P substitution for W at the (114)[11̄0] symmetric tilt GB in C11b-type WSi₂, area per solute atom of 0.82 nm²; GGA-PBEsol (remark: not checked against measurements); lowest segregation energy, referenced to a substitutional site in bulk WSi₂ (negative values favour segregation): -2.27 eV